First-principles data

Within r²SCAN+rVV10, SrV$_{2}$O$_{2}$F$_{8}$ (space group C2/m, no. 12) (remark: has imaginary modes; without LO-TO splitting) is found to have a highest zone-center phonon frequency of 1116 cm-1.

Within r²SCAN+U, Sr3MnO5 (space group I4/mcm) (remark: has imaginary modes; without LO-TO splitting) is found to have a highest zone-center phonon frequency of 768 cm-1.

Within r²SCAN+U, Sr$_{2}$V$_{3}$O$_{8}$ (space group C2/m, no. 12) (remark: without LO-TO splitting) is found to have a highest zone-center phonon frequency of 717 cm-1.

Within r²SCAN, TiRhSi (space group Pnma, no. 62) (remark: without LO-TO splitting) is found to have a highest zone-center phonon frequency of 417 cm-1.

Within r²SCAN+rVV10, YPSe2S2 (space group P-1) (remark: without LO-TO splitting) is found to have a highest zone-center phonon frequency of 535 cm-1.

BaRh$_{2}$B$_{2}$ (space group I4/mmm, no. 139) was studied in r²SCAN (remark: without LO-TO splitting), where its highest zone-center phonon frequency equals 534 cm-1.

FeNb$_{2}$O$_{6}$ (space group P4$_{2}$/mnm, no. 136) was studied in r²SCAN+U (remark: has imaginary modes; without LO-TO splitting), where its highest zone-center phonon frequency equals 858 cm-1.

YInSe$_{3}$ (space group R3m, no. 160) was studied in r²SCAN+rVV10 (remark: without LO-TO splitting), where its highest zone-center phonon frequency equals 248 cm-1.

Within r²SCAN, MgRh2IrO6 (space group R3) (remark: without LO-TO splitting) is found to have a highest zone-center phonon frequency of 654 cm-1.

In$_{2}$GeSe (space group I$\bar{4}$2d, no. 122) was studied in r²SCAN+rVV10 (remark: without LO-TO splitting), where its highest zone-center phonon frequency equals 247 cm-1.

Within r²SCAN+U, Ba$_{3}$Cr$_{2}$SbO$_{9}$ (space group Ama2, no. 40) (remark: has imaginary modes; without LO-TO splitting) is found to have a highest zone-center phonon frequency of 762 cm-1.

Pt$_{7}$Cu (space group Fm$\bar{3}$m, no. 225) was studied in r²SCAN (remark: without LO-TO splitting), where its highest zone-center phonon frequency equals 206 cm-1.

Ba$_{2}$NiFe$_{10}$Sn$_{2}$O$_{22}$ (space group P$\bar{3}$m1, no. 164) was studied in r²SCAN+U (remark: without LO-TO splitting), where its highest zone-center phonon frequency equals 741 cm-1.

NaN3 (space group C2/m) was studied in r²SCAN (remark: without LO-TO splitting), where its highest zone-center phonon frequency equals 2189 cm-1.

Pb$_{3}$O$_{2}$Br$_{2}$ (space group Pnma, no. 62) was studied in r²SCAN+rVV10 (remark: without LO-TO splitting), where its highest zone-center phonon frequency equals 489 cm-1.

Within r²SCAN, Sr3GeO5 (space group P4/ncc) (remark: without LO-TO splitting) is found to have a highest zone-center phonon frequency of 803 cm-1.